Within DFT (r2SCAN), P substituting for Rh at the Σ3 (111)[1-10] symmetric tilt grain boundary in CsCl-type RhAl (one solute atom per 0.61 nm²) (remark: not checked against measurements; the solute relaxes over 1 Å off that site) is found to have a lowest segregation energy, referenced to a substitutional site in bulk RhAl (negative values favour segregation) of -2.20 eV.